harmonic transition-state theory on r2SCAN+rVV10//rev-vdW-DF2 predicts that CH$_{3}$CH$_{2}$I* decomposition to CH$_{2}$CH$_{2}$I* + H* over Ru(0001) in the presence of coadsorbed ethylcyclopentadienyl (EtCp) at 1.9 nm⁻² (1.59 nm² cell) (remark: the same calculation in rev-vdW-DF2 missed its lab check on clean surfaces' barriers; the saddle is mainly another motion than the bond's breaking; may be too fast, as any rise to the separated fragments isn't counted; a reactant or product has no intact minimum; further bonds break past the saddle) has a log10(k$_{f}$/s⁻¹) at 200 °C of 12.6, a log10(k$_{f}$/s⁻¹) at 300 °C of 12.7 and a log10(k$_{f}$/s⁻¹) at 400 °C of 12.8.
harmonic transition-state theory on RPBE//rev-vdW-DF2 predicts that the reaction MoCp(CO)2(NO)* → Mo(cyclo[CCHCHCHCH])(CO)2(NO)* + H* on Mo(321) (remark: it probably has a faster way to split) has a log10(k$_{f}$/s⁻¹) at 200 °C of -0.1, a log10(k$_{f}$/s⁻¹) at 300 °C of 2.1, a log10(k$_{f}$/s⁻¹) at 400 °C of 3.7, a log10 of the backward rate constant in site⁻¹ s⁻¹ at 300 °C and unit coverages of -2.7 and a base-10 logarithm of the reactive sticking coefficient at 300 °C of 0.0.
harmonic transition-state theory on RPBE//rev-vdW-DF2 gives the reaction CO2* → CO* + O* on Ir(111) precovered with 9.7 O per nm² (1.03 nm² cell) (remark: the layer rearranges into a higher form than its reference, and a lower one may exist; the search may have missed a lower arrangement of the layer; the reactant is unbound in this method, so this means little) a log10(k$_{f}$/s⁻¹) at 200 °C of -15.1, a log10(k$_{f}$/s⁻¹) at 300 °C of -10.6 and a log10(k$_{f}$/s⁻¹) at 400 °C of -7.5.
harmonic transition-state theory on r2SCAN+rVV10//rev-vdW-DF2 predicts that the reaction Ru(EtCp)2* → Ru(EtCp)* + (EtCp)* on Ru/Si-terminated CsCl-type RuSi(110) (remark: the same calculation in rev-vdW-DF2 missed its lab check on barriers; the saddle is mainly another motion than the bond's breaking) has a log10(k$_{f}$/s⁻¹) at 200 °C of -8.3, a log10(k$_{f}$/s⁻¹) at 300 °C of -4.5, a log10(k$_{f}$/s⁻¹) at 400 °C of -1.9, a log10 of the backward rate constant in site⁻¹ s⁻¹ at 300 °C and unit coverages of -12.3 and a base-10 logarithm of the reactive sticking coefficient at 300 °C of -13.0.
harmonic transition-state theory on rev-vdW-DF2 gives the reaction CH3Cl* → CH3* + Cl* on Rh(211) (remark: this method missed its lab check on barriers) a log10(k$_{f}$/s⁻¹) at 200 °C of 7.8, a log10(k$_{f}$/s⁻¹) at 300 °C of 8.6, a log10(k$_{f}$/s⁻¹) at 400 °C of 9.3, a log10 of the backward rate constant in site⁻¹ s⁻¹ at 300 °C and unit coverages of -5.0 and a base-10 logarithm of the reactive sticking coefficient at 300 °C of -0.1.